First-principles data

monoclinic Y8HfTi3Sn4O28 (space group P2/m, #10) by r2SCANh → atomic volume 12.3 A^3/atom
tetragonal BaLa2Te4 (space group I-42d, #122) by r2SCAN+rVV10 → calculated E_g^dir 1.61 eV
orthorhombic Li2BeCl4 (space group Pnma, #62) by r²SCAN → optical dielectric constant calculated with r2SCAN 2.73
Cs12Hg11SnSb12Se36 (space group Cm), (20-1) surface by r²SCAN → γ_surf 0.21 J/m²
cubic Tb3Al (space group Pm-3m, #221) by r²SCAN → ρ_calc 7.75 g/cm^3, formation energy ΔE_cp relative to the most competing phases 36 meV per atom, DOS at E_F 0.96 per eV per atom
rhombohedral ZrP2Se6 (space group R3, #146) by the study of doping limits (r2SCAN+rVV10, against HSE06's band edges) → n-type doping limit (E_CBM − E_F) 0.61 eV, E_F − E_V at the p-type doping limit 0.09 eV, higher of the two doping limits, each measured into the gap from its band edge 0.61 eV
cubic SmRh3C (space group Pm-3m, #221) by r²SCAN → formation energy per atom -0.50 eV/atom
cubic PdAsS (space group P213, #198) by r²SCAN → formation energy per atom -0.41 eV/atom
orthorhombic Ba3Co2O7 (space group Ccce, #68) by r²SCAN → ρ_calc 6.35 g/cm^3, formation energy ΔE_cp relative to the most competing phases 103 meV per atom, cohesion energy 5.04 eV/atom
cubic Hg3ZnS4 (100) surface (space group P-43m, #215) by r²SCAN → ionisation energy 5.78 eV
Mg4Sb2O9 (space group P-3c1) by r²SCAN → hydrogenic donor binding energy 80.9 meV, effective Bohr radius of a hydrogenic donor 9.7 Å, static dielectric constant for point-charge screening 9.1
BeAlH5 (space group P21) by HSE06 → calculated E_g^dir 4.78 eV
tetragonal Ca3Ga2O6 (space group I4/mmm, #139) by r²SCAN → ρ_calc 4.39 g/cm^3, formation energy ΔE_cp relative to the most competing phases 68 meV per atom, cohesion energy 5.31 eV/atom
alpha-Li2IrO3 (space group C2/m) by r²SCAN → net magnetization 0.00 μB/atom
orthorhombic CsNd2CuSe4 (space group Cmcm, #63) by r²SCAN → formation energy per atom -1.76 eV/atom
orthorhombic BaGaBi2 (space group Cmcm, #63) by r2SCAN+rVV10 (remark: with most of the surface rearranged) → area-averaged γ of the equilibrium crystal shape (ECS) 0.40 J/m², area fraction of the dominant facet family in the Wulff shape 35 %, flatness of the minimum-surface-energy crystal shape 1.31, degree of elongation of the equilibrium particle shape 1.29, particle sphericity from the Wulff construction 0.91, nanoparticle formation energy (size 5 nm) -0.409 eV/atom
monoclinic Sr7Cu8ZnO16 (space group Cm, #8) by r2SCAN+U → shear modulus of elasticity 60 GPa, Young's modulus 153 GPa
triclinic Ca8CrGe7O24 (space group P-1, #2) by r2SCANh → calculated bandgap 1.85 eV
monoclinic La5In2 (110) surface (space group C2/c, #15) by r²SCAN → γ_surf 0.77 J/m²
monoclinic Li2Cu2ZrSe4 (space group C2/m, #12) by r2SCAN+rVV10 → formation energy per atom -1.05 eV/atom
orthorhombic Y2In (201) surface (space group Pnma, #62) by r²SCAN → workfunction 3.18 eV
ZrBe2 (space group P6/mmm) by r2SCAN+rVV10 → formation energy per atom -0.18 eV/atom
tetragonal YTi2Ga4 (space group I4/mmm, #139) by r²SCAN → degree of elongation of the equilibrium particle shape 1, flatness of the minimum-surface-energy crystal shape 1.12, area-averaged γ of the equilibrium crystal shape (ECS) 1.47 J/m², nanoparticle formation energy (size 5 nm) -0.405 eV/atom, particle sphericity from the Wulff construction 0.96
tetragonal Nb3Al2 (space group P4/mbm, #127) by r²SCAN → formation energy per atom -0.33 eV/atom